K3CdF7 (space group Cm) | DFT-r2SCAN | electron effective mass for density of states calculations 18 m_0 | Nc at 300 K 2e+21 cm^-3 | energy distance to the next-lowest conduction band with the same spin orientation 4.70 eV | hole effective mass 36 m_0 | hole DOS mass mdh 28 m_0 | effective density of states at the valence band edge at 300 K 3.8e+21 cm^-3
C4H16Cl2N8NiS4 (space group I4) | r2SCAN+rVV10 | shortest N–H distance 1.01 Å | shortest C–N distance 1.33 Å | shortest C–S distance 1.72 Å | shortest H–Cl distance 2.31 Å | shortest Ni–Cl distance 2.40 Å
Co2P5O16 (space group P2/c) | r2SCAN+U | rate of change of the band gap with pressure 23.6 meV/GPa | computed slope of Eg versus the natural logarithm of volume -1.20 eV | computed rate of change of the minimum vertical gap with the natural logarithm of volume 0.07 eV | volume dependence of the magnetic moment, ∂ln m/∂ln V 2.26 | incompressibility K 50.7 GPa
Ca2Ag12Ga5 (space group R-3m) | DFT-r2SCAN | plasma energy 3.98 eV | root-mean-square Fermi velocity 6.94 ×10⁵ m/s | electrical resistivity times electron MFP 23.2 ×10⁻¹⁶ Ω m² | lowest Drude plasma frequency 3.80 eV | largest principal plasma frequency 4.31 eV | ρ0λ along the best axis 20.5 ×10⁻¹⁶ Ω m²
La4Ru2Rh (space group Fdd2) | DFT-r2SCAN | Vzz at the Ru nucleus -8.41 ×10²¹ V/m² | electric field gradient asymmetry η at the ruthenium nucleus 0.45 | magnitude of the Ru quadrupole coupling constant 93.6 MHz | highest Ru NQR frequency 27.1 MHz | Vzz at the Rh nucleus -4.34 ×10²¹ V/m² | electric field gradient asymmetry η at the rhodium nucleus 0.93
MnCuAu2 (space group Fm-3m) | DFT-r2SCAN | shortest Cu–Au distance 2.72 Å | shortest Mn–Au distance 2.72 Å
Ag2IF·H2O (space group P21) | r2SCAN+rVV10 | bulk-to-shear modulus ratio 3.58 | longitudinal wave speed cL 2.93 km s⁻¹ | shear wave velocity 1.32 km s⁻¹ | Debye sound velocity vD 1.49 km s⁻¹ | Debye temperature (ΘD) 178 K | κph,min 0.50 W/(m·K)
K5ReO6 (space group C2/m) | DFT-r2SCAN | ΔE_hull 0.0 meV per atom | cohesive energy 4.25 eV atom⁻¹ | D_calc 4.00 g/cm^3 | ΔEf with SOC -1.839 eV atom⁻¹
C16H13Cl2FN2OS (space group P-1) | r2SCAN+rVV10 | shortest C–H distance 1.08 Å | shortest C–O distance 1.23 Å | shortest C–N distance 1.30 Å | shortest C–F distance 1.34 Å | nearest-neighbour N–N distance 1.36 Å | nearest-neighbour C–C distance 1.37 Å
BaAg2(CO3)2 (space group P-3) | DFT-HSE06 | computed smallest direct gap 4.78 eV | computed energy gap including spin-orbit interaction 4.06 eV
C12H8O4 (space group P-1) | r2SCAN+rVV10 | CBM effective mass 1.70 m_0
PbZrO4 (space group I41/a) | DFT-r2SCAN | Vzz at the O nucleus 7.87 ×10²¹ V/m² | electric field gradient asymmetry η at the oxygen nucleus 0.22 | magnitude of the O quadrupole coupling constant 4.87 MHz | highest O NQR frequency 1.45 MHz